* tetragonal TiV2N (P4/nmm, no. 129): r²SCAN unit-cell parameter a 3.022 Å, unit cell dimension c 10.18 Å, density 5.850 g/cc, mean nearest-neighbour (NN) spacing 2.117 Å, shortest interatomic distance 1.941 Å
* Sr2PdCuAs2 (P-6m2), (11-20) surface, 8.4 Å film: MACE-MPA-0 (machine-learned potential) specific surface energy 0.84 J/m^2
* tetragonal Au5CuBi (P4/mmm, no. 123), Ag_Bi, site fraction 1/4: HISS D(E) averaged from about 0.4 eV below to about 0.4 eV above E_F 0.266 states/eV per atom
* rhombohedral Fe3Ga2 (R-3m, no. 166): MACE-MPA-0 (machine-learned potential) wavenumber of the lowest-lying optical phonon at the Brillouin zone centre (negative if imaginary) 92.37 cm⁻¹
* (10-10)-oriented rhombohedral Hf6NO surface (R-3, no. 148), 8.0 Å slab: r²SCAN D(E) averaged from about 0.2 eV below to about 0.2 eV above E_F 0.638 states/eV per atom
* (010)-oriented orthorhombic Pt5Ni surface (Cmmm, no. 65), 17.4 Å slab: rMS-RPBEl calculated bandgap 0.00 eV
* AgRhF4 (P21/c), neutral F interstitial, 24-atom cell, from the pure elements: SevenNet-l3i5 (machine-learned potential) defect formation energy -0.41 eV
* orthorhombic AuTlSb (Pna2_1, no. 33), Ag_Tl (site 2 of 2), site fraction 1/8: r²SCAN unit-cell parameter a 6.642 Å, lattice constant b 14.58 Å, unit cell dimension c 6.532 Å, doped-site bond distance d_avg, averaged over the 4 nearest neighbours 2.886 Å, change in average atomic volume -1.660 %